{"compound": "tin substituting for gallium together with added hydrogen near the amorphous Al₂O₃/amorphous InGaZnO₄ interface", "system": "d_int = 2.5 Å (in a-InGaZnO₄, from interface #2)", "method": "HSE", "remark": "one site in one model; one charge is only metastable; includes a wider rearrangement of the stack; this method missed its lab check", "(+2/+1) charge transition level above the VBM of amorphous InGaZnO₄ [eV]": 3.87}
{"compound": "SnS₂", "space_group": "P3̄m1, #164", "system": "1T polytype, shear on the (0001) plane along [21̄1̄0], all other stress components relaxed", "method": "r2SCAN+rVV10", "remark": "the indices depend on the axes' setting, which may be turned 180° about c from the usual one", "gap between the layers (at 0% shear strain) [Å]": 3.029, "gap between the layers (at 1.4% shear strain) [Å]": 3.031, "gap between the layers (at 3.5% shear strain) [Å]": 3.045, "gap between the layers (at 5.2% shear strain) [Å]": 3.063, "gap between the layers (at 6.1% shear strain) [Å]": 3.074, "gap between the layers (at 7% shear strain) [Å]": 3.086}
{"compound": "reaction CH₃OH* → CH₂OH* + H* on Rh(111) precovered with 1.3 hfac per nm²", "system": "1.57 nm² cell, hfac: hexafluoroacetylacetonate", "method": "harmonic transition-state theory on rev-vdW-DF2", "remark": "this method missed its lab check on clean surfaces' barriers; any barrier to entering the layer is left out", "log10 of the reactive sticking coefficient at 300 °C, neglecting site blocking by the layer": -0.5}
{"compound": "surface reaction CH₃C(O)CHC(CH₂)O* + O* ⟶ CH₂C(O)CHC(CH₂)O* + OH* on the Ir(100) slab", "method": "r2SCAN+rVV10//rev-vdW-DF2", "remark": "the same calculation in rev-vdW-DF2 missed its lab check", "energy barrier measured from the isolated adsorbed reactants [eV]": 0.98}